First-principles data

With r2SCAN+rVV10, we obtain for a free-standing (100) film of 7 cation layers cut from anatase (I41/amd) TiO2 (bare) (remark: not checked against measurements; these methods wrongly put other TiO2 phases below rutile) a total energy referenced to the bulk rutile structure (space group P42/mnm) of 317.2 meV per cation and a relative energy of the corresponding bulk phase (bulk rutile, P42/mnm, taken as zero) of -4.3 meV per cation.